Q: What does r2SCAN give for TaAl3 (I4/mmm) (D022 structure, in tension along [001], other stresses relaxed) (remark: past the first instability in r2SCAN)?
A: The min. Ta-Al distance at max. stress (neighbors defined at zero strain) is 2.66 Å, the length of the longest original Ta–Al bond at the stress maximum is 3.25 Å, the smallest aluminum–aluminum separation at maximum stress between atoms that were neighbours at zero strain is 2.66 Å and the length of the longest original Al–Al bond at the stress maximum is 3.25 Å.

Task: estimate the r2SCAN result for Ta_Sc substitution at the Σ5 (210)[001] STGB in Cu3Au-type Al₃Sc (solute coverage 2.68 atoms/nm²).
Answer: shortest Ta–Al interatomic distance 2.75 Å and extra boundary-normal displacement of the grains compared with the clean boundary (positive = expansion) 0.03 Å